DFT results

PET-OMAD-S (machine-learned potential) run on rhombohedral Cd2 Se1 Sn2 Te3 (space group R-3m) finished: min. optical phonon freq. at Γ (imag. as negative) = 24.72 cm-1
HISS run on rhombohedral Lu2 Se1 Sn1 (space group R-3m) finished: min. optical phonon freq. at Γ (imag. as negative) = 85.07 cm-1